Computed values

At the LAK on r²SCAN geometries level, an In atom (bonded to 6 O; 2.89 Å from the defect) at interstitial H (charge -1; as a hydroxyl; nearest metals In at 2.4 Å, In at 2.5 Å, In at 2.5 Å, In at 2.9 Å and Ga at 3.2 Å) in amorphous In-Ga oxide (In:Ga = 2:1) (remark: such values missed their lab check, which had only other elements; a learned potential made the glass; it may ionize in a larger cell; metals trap two of the electrons, and in HSE06 such forms are almost never as stable as charge +1; includes a lasting rearrangement of the glass) shows a ¹¹⁵In quadrupolar coupling constant C_Q of -306 MHz.

According to LAK on r²SCAN geometries, an In atom (bonded to 4 O at 1.99 to 2.10 Å) in amorphous mixed oxide of indium, gallium and zinc in the atomic proportions 2:1:2 (defect-free, melt-quenched sample 6) (remark: such values missed their lab check, which had only other elements; a learned potential made the glass; the sign means little, as η is near 1) has a ¹¹⁵In quadrupolar coupling constant C_Q of -222 MHz.

At the HSE06 on r²SCAN geometries level, an In atom (bonded to 6 O; 2.55 Å from the defect) at interstitial H (charge -1; as a hydroxyl; nearest metals In at 2.5 Å, Ga at 2.6 Å, Ga at 2.6 Å, In at 3.0 Å and Ga at 3.2 Å) in In-Ga-O in the amorphous phase (In:Ga at. ratio 1:5) (remark: such values missed their lab check, which had only other elements; a learned potential made the glass; metals trap two of the electrons, and in HSE06 such forms are almost never as stable as charge +1) shows a ¹¹⁵In quadrupolar coupling constant C_Q of 187 MHz.

At the HSE06 on r²SCAN geometries level, an In atom (bonded to 5 O; to 6 O without the defect; 2.83 Å from the defect) at interstitial H (charge +1; as a hydroxyl; nearest metals Zn at 2.4 Å, In at 2.6 Å, In at 2.8 Å, In at 2.9 Å and In at 3.0 Å) in amorphous In-Zn oxide (In:Zn = 2:1) (remark: such values missed their lab check, which had only other elements; a learned potential made the glass; the structure isn't a minimum in HSE06) shows a ¹¹⁵In quadrupolar coupling constant C_Q of -68 MHz.

According to LAK on r²SCAN geometries, an In atom (bonded to 5 O; 3.15 Å from the defect) at interstitial H (charge -1; as H on metal; nearest metals In at 2.1 Å, In at 2.2 Å, In at 2.4 Å, In at 2.5 Å and In at 3.2 Å) in amorphous In2O3 (a-In2O3) (remark: such values missed their lab check, which had only other elements; a learned potential made the glass; usually not the lowest form at this charge; includes a lasting rearrangement of the glass) has a ¹¹⁵In quadrupolar coupling constant C_Q of 105 MHz.

At the LAK on r²SCAN geometries level, an In atom (bonded to 6 O at 2.09 to 2.27 Å) in amorphous mixed oxide of indium, gallium and zinc in the atomic proportions 1:2:1 (defect-free, melt-quenched sample 8) (remark: such values missed their lab check, which had only other elements; a learned potential made the glass) shows a ¹¹⁵In quadrupolar coupling constant C_Q of 140 MHz.

According to LAK on r²SCAN geometries, an In atom (bonded to 5 O; 3.58 Å from the defect) at an O vacancy with one H 3.9 Å away (charge -1; as H on metal; the missing O was bonded to 1 In and 3 Zn; the metals nearest to the vacant site are Zn at 1.5 Å, Zn at 1.7 Å, Zn at 1.8 Å, Zn at 2.6 Å and Zn at 2.9 Å) in amorphous In-Zn oxide (In:Zn = 1:3) (remark: such values missed their lab check, which had only other elements; a learned potential made the glass; metals trap two of the electrons, and in HSE06 such forms are almost never as stable as charge +1) has a ¹¹⁵In quadrupolar coupling constant C_Q of -115 MHz.

According to r²SCAN, an In atom (bonded to 5 O; 2.16 Å from the defect) at an O vacancy with one H 2.5 Å away (charge -1; as H on metal; the missing O was bonded to 3 In; the metals nearest to the vacant site are In at 1.9 Å, In at 2.2 Å, In at 2.4 Å, In at 2.5 Å and Ga at 3.6 Å) in amorphous mixed oxide of indium, gallium and zinc in the atomic proportions 5:1:6 (remark: such values missed their lab check, which had only other elements; a learned potential made the glass; it may ionize in a larger cell; metals trap two of the electrons, and in HSE06 such forms are almost never as stable as charge +1; includes a lasting rearrangement of the glass) has a ¹¹⁵In quadrupolar coupling constant C_Q of -203 MHz and an asymmetry ηQ of the quadrupole coupling tensor of 0.30.